Calculated properties

gaseous HOCl⁺, doublet, cation of: hypochlorous acid by ωB97X-D3(BJ) => Hirshfeld partial charge on oxygen 0.09 e, Hirshfeld partial charge on hydrogen 0.30 e, Hirshfeld partial charge on chlorine 0.62 e, net Hirshfeld spin population at the O site 0.40, net Hirshfeld spin population at the H site 0.01, net Hirshfeld spin population at the Cl site 0.59